Calculated properties

Crystal, Space group, System, Method, Remark, Result
alpha-quartz SiO2, P3221, interstitial Pt, DD-RSH-CAM, "a lower state may be missing; spin-orbit coupling matters here, and is left out; less sure for a partly filled d or f shell; the carriers may be the host's own; a charge may not be stable; the host's gap may be too wide; this method missed its lab check", (3+/2+) CTL above the VBM 1.19 eV
surface-fluorinated monoclinic HfO2(001) bearing 7.6 bridging fluorine atoms per square nanometer, -, "surface Hf atom (bonded to 4 O and 2 F, and to N of the adsorbate; 0.9 Å below the adsorbate-free surface's top heavy atom) beside intact adsorbed SiMe3(NMe2), adsorption density 0.95 nm⁻²", r2SCAN+rVV10, "one of several forms of this termination; the surface is metastable, as it has a lower form", length of the shortest hafnium–oxygen bond 1.93 Å; maximum Hf–O bond length 2.33 Å; length of the shortest hafnium–fluorine bond 2.10 Å; maximum Hf–F bond length 2.15 Å; length of the Hf-N bond to the adsorbed species 2.49 Å
2H-AlN, -, "substitutional Sc on the Al site neighboring substitutional Ti on the Al site, in the q = +1 charge state", DFT-r2SCAN, "such values missed their lab check, which had only other elements", "initial-state Al 2p core-level binding-energy shift relative to the perfect crystal, averaged over 2 atoms 2.7 Å from the defect center 0.52 eV; Al 2p XPS binding energy shift from the pristine host (initial-state approximation, one atom 2.8 Å away from the defect center) 0.58 eV; Al 2p XPS binding energy shift from the pristine host (initial-state approximation, one atom 3.5 Å away from the defect center) 0.57 eV; Al 2p XPS binding energy shift from the pristine host (initial-state approximation, one atom 3.8 Å away from the defect center) 0.72 eV; Al 2p XPS binding energy shift from the pristine host (initial-state approximation, one atom 4.1 Å away from the defect center) 0.53 eV; initial-state Al 2p core-level binding-energy shift relative to the perfect crystal, averaged over 2 atoms 4.4 Å from the defect center 0.56 eV"